Simulation summary

formula, space group, theory, remark, result, expt.
Al2GaN3, P3m1, DFT-PBEsol, -, C33 424.4 GPa; C44 98.01 GPa; VRH Poisson's ratio 0.258; empirical-model Hv 17.27 GPa; vL (polycrystal) 9.072 km s⁻¹; polycrystalline shear wave velocity 5.184 km s⁻¹, -
ScGeSe2I, I-4m2, DFT-PBEsol, -, C33 94.21 GPa; C44 9.53 GPa, -
AlInCu2S4, P-3m1, DFT-PBE, -, C33 240.8 GPa; C44 5.36 GPa; VRH Poisson's ratio 0.374; hole effective mass mh* harmonically averaged over directions 0.782 mₑ, -
InCu2ScO4, P-3m1, DFT-PBEsol, -, C33 366.1 GPa; C44 18.60 GPa; VRH Poisson's ratio 0.366; vL (polycrystal) 5.958 km s⁻¹; polycrystalline shear wave velocity 2.740 km s⁻¹; θD from elastic constants 389.6 K, -
wurtzite AlP, -, DFT-PBE, -, C33 168.8 GPa; C44 37.53 GPa, -
MoSSe, P63mc, GFN1-xTB (tight binding), doubtful: it relaxed to a cell whose proportions differ from the given one's by over 8%, C33 81.01 GPa; C44 5.92 GPa, -
AlLaTe3, P3m1, r²SCAN+D3(BJ), -, C33 35.81 GPa; C44 10.81 GPa; VRH Poisson's ratio 0.278, -
MgHg2N2, P-3m1, DFT-PBE, -, C33 139.3 GPa; C44 28.65 GPa; VRH Poisson's ratio 0.342; vL (polycrystal) 3.613 km s⁻¹; polycrystalline shear wave velocity 1.770 km s⁻¹; θD from elastic constants 241.7 K, -
InScYN3, P3m1, DFT-PBE, -, C33 325.9 GPa; C44 79.12 GPa; VRH Poisson's ratio 0.262; vL (polycrystal) 6.957 km s⁻¹; polycrystalline shear wave velocity 3.950 km s⁻¹; θD from elastic constants 554.8 K, -
ordered Al0.5Ga0.5N, R-3m, DFT-PBE, -, C33 559.0 GPa; C44 132.9 GPa; VRH Poisson's ratio 0.214; vL (polycrystal) 8.874 km s⁻¹; polycrystalline shear wave velocity 5.353 km s⁻¹; θD from elastic constants 844.3 K, -
ThOS, P4/nmm, DFT-PBEsol, -, C33 201.0 GPa; C44 69.53 GPa; VRH Poisson's ratio 0.294; vL (polycrystal) 5.182 km s⁻¹; polycrystalline shear wave velocity 2.797 km s⁻¹; θD from elastic constants 359.5 K, -
TaWSe4, P-3m1, rVV10, -, C33 57.94 GPa; C44 10.01 GPa, -
Mg2PI, R3m, PBE+D3(BJ), -, C33 36.57 GPa; C44 5.62 GPa, -
ScInN2, P4/mmm, WC, -, C33 299.5 GPa; C44 130.5 GPa, -
ordered K0.4Na0.6Br, I4/mmm, DFT-PBEsol, -, C33 41.85 GPa; C44 6.68 GPa; VRH Poisson's ratio 0.271; vL (polycrystal) 3.194 km s⁻¹; polycrystalline shear wave velocity 1.791 km s⁻¹; θD from elastic constants 191.0 K, -
ordered In0.5Ga0.5Se, R3m, DFT (LDA), -, C33 33.47 GPa; C44 10.92 GPa; VRH Poisson's ratio 0.253, -
tetragonal BaO2, -, DFT-PBE, -, C33 109.7 GPa; C44 27.22 GPa; VRH Poisson's ratio 0.278; vL (polycrystal) 4.568 km s⁻¹; polycrystalline shear wave velocity 2.534 km s⁻¹; θD from elastic constants 325.4 K, -
SnBaO2, P4mm, optB88-vdW, -, C33 45.09 GPa; C44 24.13 GPa; VRH Poisson's ratio 0.298, -
MnS, R-3m, DFT (LDA), -, C33 149.2 GPa; C44 56.46 GPa; VRH Poisson's ratio 0.264; vL (polycrystal) 5.901 km s⁻¹; polycrystalline shear wave velocity 3.344 km s⁻¹; θD from elastic constants 445.5 K, "MnS (NaCl type, Fm-3m): Debye temperature = 420 K (from elastic constants)"
w-BAs, -, DFT-PBEsol, -, C33 375.6 GPa; C44 107.0 GPa, -
Zr2TiN3, P-3m1, DFT-PBEsol, -, C33 454.6 GPa; C44 201.3 GPa; VRH Poisson's ratio 0.244; vL (polycrystal) 8.514 km s⁻¹; polycrystalline shear wave velocity 4.952 km s⁻¹; θD from elastic constants 736.2 K, -
CdZnSe2, P3m1, DFT-PBEsol, -, C33 109.7 GPa; C44 16.75 GPa; VRH Poisson's ratio 0.344; vL (polycrystal) 3.863 km s⁻¹; polycrystalline shear wave velocity 1.885 km s⁻¹; θD from elastic constants 215.0 K, -
wurtzite ZnSe, P63mc, DFT-PBE, -, C33 111.8 GPa; C44 22.62 GPa; VRH Poisson's ratio 0.296; vL (polycrystal) 4.275 km s⁻¹; polycrystalline shear wave velocity 2.303 km s⁻¹; θD from elastic constants 266.6 K, "ZnSe (F-43m): longitudinal speed of sound = 4.27 km/s (298 K), transverse speed of sound = 2.46 km/s, Debye temperature = 276 K; ZnSe (sphalerite, F-43m): Poisson's ratio = 0.28 (CVD material)"
Ge9Si, I-4m2, DFT (LDA), -, C33 126.4 GPa; C44 65.34 GPa; VRH Poisson's ratio 0.214; empirical-model Hv 8.032 GPa; vL (polycrystal) 5.321 km s⁻¹; polycrystalline shear wave velocity 3.211 km s⁻¹, -